## 4H-SiC in P63mc, interstitial Si, 4H polytype, charge +1, spin 1/2, about C1 symmetry, nucleus: Si with 4 C at 1.82 to 2.02 Å and 1 Si at 2.36 Å, with the most spin
DFT-HSE06 results
remark: this charge is never the stable one; probably depends on the cell's size; sensitive to the k-mesh; rough, as it's sensitive to the k-mesh; the isotropic part lacks core polarization
Si-29 contact hyperfine constant: -27.5 MHz
silicon-29 dipolar hyperfine coupling constant (A∥ − A_iso)/2: -5.91 MHz